DFT results

Crystal  Symmetry  Theory  Surface energy [J/m²]  observed
hexagonal Be(0001) surface  P6₃/mmc  r²SCAN  1.80  Be (hcp, P63/mmc): mean surface energy = 1 J/m²